{"formula": "As8Te3", "sg": "R-3m, No. 166", "xc": "rev-vdW-DF2", "E_form [eV/atom]": 0.02}
{"formula": "Pb2CdZnO2S2", "sg": "P3m1, No. 156", "xc": "LDA+U", "remark": "doubtful", "directionally averaged hole effective mass (harmonic mean) [m_0]": 1.070}
{"formula": "Co3Ni2", "sg": "P4/mmm, No. 123", "case": "(110)-plane biaxial strain: +0.75%", "xc": "MEAM (force field)", "atomic volume [Å³ per atom]": 11.1}
{"formula": "MgSb4Te7", "sg": "P-3m1, No. 164", "xc": "r²SCAN+rVV10", "computed band gap [eV]": 0.43}
{"formula": "LaAsS4", "sg": "I41/a, No. 88", "xc": "GGA-PBEsol", "G_VRH [GPa]": 19.40, "Hill-averaged Young's modulus [GPa]": 52.93, "C11 [GPa]": 99.24, "C12 [GPa]": 60.28, "C13 [GPa]": 45.83}
{"formula": "HfTi3C2Se2", "sg": "P3m1, No. 156", "xc": "HSE06", "computed band gap [eV]": 0.00}
{"formula": "SrSn2Se3", "sg": "Immm, No. 71", "case": "ε_[010] = -2.4%, uniaxial", "xc": "HSE06", "distance from selenium to the furthest atom in its first coordination sphere [angstrom]": 3.120, "strain averaged over the two transverse directions [%]": 0.260}
{"formula": "CoNiV4Se8", "sg": "P-1, No. 2", "case": "at p = 5 GPa", "xc": "PET-OMAD-S (machine-learned potential)", "atomic volume [Å³ per atom]": 15.5}
{"formula": "B3AlSb3As", "sg": "Pmm2, No. 25", "xc": "r²SCAN", "E_form [eV/atom]": 0.21}
{"formula": "Co2IrPd", "sg": "P21/m, No. 11", "xc": "GGA-PBEsol", "remark": "without LO-TO splitting", "highest Γ-point phonon frequency [cm-1]": 271}
{"formula": "Ti3HfC3", "sg": "Cmcm, No. 63", "xc": "MACE-MPA-0 (machine-learned potential)", "G_VRH [GPa]": 136.7, "Hill-averaged Young's modulus [GPa]": 337.4, "isotropic Poisson ratio (VRH)": 0.234, "longitudinal wave velocity of the polycrystalline aggregate [km s⁻¹]": 7.491, "S-wave velocity of the polycrystalline material [km s⁻¹]": 4.413, "θ_D^el [K]": 634.2}
{"formula": "ordered CdS0.25Se0.75", "sg": "Pmm2, No. 25", "case": "cell parameters taken from Hg4SSe3", "xc": "TASK", "directionally averaged hole effective mass (harmonic mean) [m_0]": 0.409}
{"formula": "MgHg2Se3", "sg": "Cc, No. 9", "xc": "SevenNet-0 (machine-learned potential)", "G_VRH [GPa]": 12.33, "Hill-averaged Young's modulus [GPa]": 33.76, "isotropic Poisson ratio (VRH)": 0.369, "longitudinal wave velocity of the polycrystalline aggregate [km s⁻¹]": 3.098, "S-wave velocity of the polycrystalline material [km s⁻¹]": 1.411, "θ_D^el [K]": 153.1}
{"formula": "GaAs", "sg": "P63/mmc, No. 194", "case": "cell parameters taken from AlAs", "xc": "r²SCAN", "bulk elastic modulus [GPa]": 104, "experiment": "unstrained GaAs (cubic, F-43m): bulk modulus = 75 GPa"}
{"formula": "SrZrN2", "sg": "I-42d", "case": "at 4.5 GPa", "xc": "r²SCAN", "effective mass of electrons [m_0]": 0.67}
{"formula": "Na2PtO3", "sg": "C2/m, No. 12", "xc": "GW (G0W0 from PBEsol)", "computed band gap [eV]": 2.95}